bare m-HfO2(001) + 2.8 HBr(ads)/nm² in a rearranged geometry, A = 1.05 nm² per surface cell by r2SCAN+rVV10 (remark: from a provisional projection) -> ⟨ICOHP⟩ of Br–Hf bonds, added Br bound to 2 Hf -2.91 eV, ICOBI bond index of the Br–Hf bonds, averaged over added Br with Hf coordination number 2 0.48